Calculated properties

YScRhPd (#44) | HSE06 | density of states within about 0.4 eV of the Fermi energy: 0.459 states/eV per atom | ΔE_mix vs. Fm-3m Sc2RhPd and Fm-3m Y2RhPd: 36.90 meV/atom
ScRuGa5 (#123), neutral O interstitial defect, 28-site supercell | PBEsol | density of states within about 0.4 eV of the Fermi energy: 0.361 states/eV per atom
Co7NiSiGe3 (#6), Ga incorporated on the Ge sublattice (site 3 of 3), substituted fraction x = 1/6 | TM | density of states within about 0.4 eV of the Fermi energy: 0.851 states/eV per atom | spin polarisation near the Fermi level: -19.35 % | total magnetization of the cell: 8.528 μB | highest spin moment of any atom: 0.891 μB
HfAgZn (#129), neutral Hf self-interstitial, 24-site supercell | PBEsol | density of states within about 0.4 eV of the Fermi energy: 0.514 states/eV per atom